DFT results

1. In4Te2SeS (space group #6), 2D form, 1 layer: revPBE+D3(BJ) theoretical smallest direct gap 1.658 eV
2. A15 Mo3Al (space group Pm-3n), neutral C interstitial, 32-atom cell, Mo-rich: DFT (PBEsol) formation energy 2.6 eV
3. MoIr3 (111) (space group #221), 4.4 Å film: PET-MAD-S 1.6 (machine-learned potential) surface energy 2.5 J/m²
4. NaZnP (space group #129): HSEsol theoretical smallest direct gap 1.743 eV